DFT results

Compound	Symmetry	System	Method	Remark	Result
PbCN2	Pnma	sheet, 2 layers	HSE12s	-	calculated band gap 2.77 eV
La3 Mg1 Zn4	R-3m	(10-10) facet, 4.4-Å-thick slab	PET-OMat-S (machine-learned potential)	-	surface energy 0.83 J/m2
Co2 In2 La1 Y3	Cm	-	vdW-DF2	doubtful: it includes the strain energy of another functional's geometry	formation energy -0.27 eV/atom
Ca2 Mn1 O7 V1	Cm	neutral native calcium interstitial (Ca_i), 33-atom supercell, referenced to the pure elements	GGA-PBEsol	-	formation energy -3.21 eV
Al1 Cu1 Ni1 Zn1	P4mm	(1 1 0) facet, 6.1-Å-thick slab	HSE	doubtful: it includes the strain energy of another functional's geometry	surface energy 1.44 J/m2
InSnI3	C2/m	(110) surface, 12.9 Å film	r²SCAN	-	ionization energy 5.63 eV
BaSn2Ge2	I4/mmm	(100) surface, 9.8 Å film	HSEsol	doubtful: it includes the strain energy of another functional's geometry	surface energy 0.41 J/m2
Ta2W3S10	Cm	-	r²SCAN+D3(BJ)	-	density of states within about 0.4 eV of the Fermi level 0.302 states/eV per atom
Nb2Mo4IrAl	Pm	neutral Nb-on-Ir antisite, 32-atom cell	GGA-PBEsol	-	density of states within about 0.4 eV of the Fermi level 0.898 states/eV per atom
AuAl	P4/nmm	neutral Al vacancy, 32-atom cell	r²SCAN+SOC	-	density of states within about 0.4 eV of the Fermi level 0.207 states/eV per atom
Mn1 Sb2	Pa-3	(0 0 1) facet, 9.7-Å-thick slab	HSE	doubtful	work function 4.37 eV
In3 Ni1 Pd1	P-3m1	(11-20) facet, 6.7-Å-thick slab	HSE12s	doubtful	density of states within about 0.2 eV of the Fermi level 0.393 states/eV per atom